formula; method; remark; result
Pt5Ga3 on AlGaN2(000-1); r2SCAN with HSE06 band edges; this method failed its lab check; "n-type SBH 2.32 eV; p-type SBH 1.87 eV"
I4/mmm Sr2TiO4(001) on I41/amd In2S3(001); r2SCAN+rVV10 with HSE06 band edges; -; "valence band offset ΔEv (positive if lower in In2S3) -1.43 eV; conduction band offset ΔEc (positive if lower in In2S3) 0.18 eV"